Q: What does r2SCAN+rVV10 give for a C atom (in C6H20AlN3; bonded to 3 H and N; C-N 1.48 Å; one of 5 alike) of reacted Al(NMe2)3 (turned into C6H20AlN3 (with H2 from the slab, on O)) on α-quartz SiO$_{2}$(0001) with a geminal silanol surface concentration of 9.7 × 10¹⁴ cm⁻² (surface concentration Γ = 0.70 nm⁻²) (remark: other products may be lower)?
A: The d_C-H is 1.09 Å and the height h above the top non-H atom of the adsorbate-free slab is 2.1 Å.